{"compound": "NaMgAlH₆", "space_group": "P3̄1c", "method": "r2SCAN", "magnetization M [μB/atom]": 0.0}
{"compound": "Os₃Ga₂Ge₃(001) slab", "space_group": "P4̄n2", "method": "r2SCAN", "surface energy per unit area [J/m^2]": 2.1}
{"compound": "Ge₁₅P₈Te₃Se", "space_group": "Pm3̄n", "method": "r2SCAN+rVV10", "calculated density [g/cc]": 5.47, "cohesive energy per atom [eV atom⁻¹]": 3.70}
{"compound": "NaSc₇Ta₄WC₉F₆", "space_group": "Cm", "method": "r2SCAN", "formation enthalpy [eV atom⁻¹]": -1.8}
{"compound": "YOs₃Be₂Al₆", "space_group": "P6/mmm", "method": "r2SCAN", "calculated density [g/cc]": 8.02, "E_compound − E_competing phases [meV/atom]": 182, "cohesive energy per atom [eV atom⁻¹]": 5.20, "total density of states (TDOS) at E_F [per eV per atom]": 0.25}
{"compound": "Fe2Cr4O15", "space_group": "C2", "system": "(20-1) surface", "method": "r2SCAN+U+rVV10", "ionisation energy [eV]": 7.7}
{"compound": "Mo3Au2N2", "space_group": "P63/mmc", "method": "r2SCAN, at 300 K with vibrations", "equilibrium volume at room temperature (r2SCAN + phonons) [Å3/atom]": 13.08}
{"compound": "SnMoO₄F₂", "space_group": "P1̄", "method": "r2SCAN+rVV10", "formation enthalpy [eV atom⁻¹]": -2.2}
{"compound": "Mg₃In₂O₆", "space_group": "C2/m", "method": "r2SCAN", "magnetization M [μB/atom]": 0.0}
{"compound": "ScPt₄", "space_group": "P4/m", "method": "r2SCAN", "shear modulus G [GPa]": 90, "Young modulus [GPa]": 239}
{"compound": "HfTiO4", "space_group": "P21212", "method": "HSE06", "theoretical E_gap [eV]": 4.4, "observed": "HfTiO4 (orthorhombic, Pbcn): optical gap = 3.42 eV (film, as deposited, indirect allowed transition, XPS Hf:Ti 0.48:0.52, optical absorption)"}
{"compound": "TaWMn₂", "space_group": "Fm3̄m", "method": "PBEsol", "V/N [Å3/atom]": 13}
{"compound": "TlBaBiWO₆", "space_group": "R3", "method": "r2SCAN", "electronic part of the relative permittivity at the r²SCAN level": 5.83}
{"compound": "Pr3Ta3N8", "space_group": "P21/c", "method": "r2SCAN", "bulk modulus B [GPa]": 203}
{"compound": "Ir₃Te₂Se₆", "space_group": "R3̄", "method": "r2SCAN", "bulk modulus B [GPa]": 85}
{"compound": "Sc₈GeTe₁₂", "space_group": "P3̄m1", "method": "r2SCAN+rVV10", "bulk modulus B [GPa]": 40}